First-principles data

Compound	Symmetry	Method	Volume [Å³ per atom]
Ru3Au5	Pmmn, orthorhombic	r2SCAN	16.0
Mn4Co4Ni	P-3m1	r2SCAN	12.3
V3As2O9	P4bm, tetragonal	r2SCAN+U	13.1
K13Cu15Te14	P1	HSE06+D3	26.2
NaCoH4	Imma	r2SCAN	7.6
MgScN	P4/nmm, tetragonal	r2SCAN+rVV10	14.6
Co9Al	P4/m, tetragonal	r2SCAN	11.2
SrFeAsO	P2_1/m, monoclinic	r2SCAN	18.0